DFT results

[r²SCAN+D3(BJ)] TeAs2 in P-3m1, -0.75% uniaxial strain along [1-100]: avg. transverse strain ε_T = 0.332 %
[rev-vdW-DF2] TiSTe in Aem2: E_f = -1.1 eV per atom